Calculated properties

We ran DFT-r2SCAN on the Ag_Sc defect in cubic scandium sesquioxide (on the 8a site with 6 O neighbours at a mean 2.12 Å) (remark: this charge state isn't settled) and found that its Bader charge of the Ag atom (defect charge 0) is 1.21 e. We ran DFT-r2SCAN on the Ag_Y defect in monoclinic YAl3N4 in Cm (an ordered alloy) and found that its Bader charge of the Ag atom (defect charge +2) is 0.26 e, its Bader charge of the Ag atom (defect charge 0) is 0.60 e, its Bader charge of the Ag atom (defect charge -1) is 0.47 e and its Bader charge of the Ag atom (defect charge -2) is 0.29 e.